First-principles data

compound & case & functional & remark & result \\
\hline
bare, unpassivated amorphous Al2O3 & Zn atom (in C2H5Zn; bonded to C, and to 2 O of the surface) of reacted ZnEt2 (split into C2H5Zn (on O) and C2H5 (on Al)), adsorbed at a surface density of 0.90 × 10¹⁴ per cm² & r²SCAN ΔSCF on r²SCAN+rVV10 geometries & its lab check passed, but had no case like this; one small patch, and a learned potential made the glass; its calibration, in a metal, may not carry over; other products may be lower & Zn 2p3/2 core ionization energy (relative to the vacuum level of the surface with no adsorbate, calibrated using one experimental peak) 1027.81 eV \\
Co impurity in a Σ3 [1-10](112) symmetric tilt boundary of FCC Cu & substitutional at Cu site, 6.39 solute atoms/nm² & r²SCAN + Landauer transport & this method missed its lab check on pure metals' clean boundaries; the solute hardly binds there; the solute's site lies off the boundary plane; the functionals differ widely on the added resistance; what a magnetic solute adds depends strongly on the functional; may not be converged & increase in resistance-area product over the clean boundary 0.118 fΩ m²; specific resistance 0.223 fΩ m²; 1 − T̄ (T̄ = mean electron transmission probability) 20.1 %; Landauer conductance divided by cross-sectional area 0.9012 ×10¹⁵ S/m² \\